Computed values

According to r2SCAN+rVV10 with HSE06 band edges, an arsenic-on-sulfur antisite (As_{S}) in anorpiment (As2S3) (site 2i at 0.5 0.12 0.76) has a zero-phonon line for hole capture in charge state -1 of 1.43 eV, a Franck–Condon shift for hole capture at charge -1 of 0.47 eV, a ⟨ħω⟩ (h⁺ capture, initial q = -1) of 18 meV, a lower bound on the Huang–Rhys factor S for hole capture in charge state -1 of 26.3, a classical NMP hole-capture barrier (initial charge state -1) of 0.48 eV and an emission peak energy for radiative hole capture in charge state -1 of 0.95 eV.